DFT results

formula  case  theory  remark  change in standard Gibbs free energy at 25 °C [kJ/mol]
aqueous conversion of [Ti(H2PO4)(H3PO4)(OH)(H2O)3]²⁺ (octahedral, singlet, ligand bound by 2 phosphoryl O, protonated at phosphoryl O ×5) to [Ti(H3PO4)2(OH)2(H2O)2]²⁺ (octahedral, singlet, ligand bound by 2 phosphoryl O, protonated at phosphoryl O ×6)  balanced by liquid water; ligand, in any protonation state: phosphate  r²SCAN-D4/SMD//B3LYP-D4 with no outer waters  not checked against measurements  16.2
aqueous conversion of [Cr(C2HO4)(H2O)4]²⁺ (octahedral, quartet, ligand bound by 2 carboxyl O, protonated at carboxyl O) to [Cr(C2HO4)(H2O)5]²⁺ (octahedral, quartet, ligand bound by 1 carboxyl O, protonated at carboxyl O)  balanced by liquid water; ligand, in any protonation state: oxalate  ωB97M-V/SMD//B3LYP-D4 with no outer waters  not checked against measurements  -1.0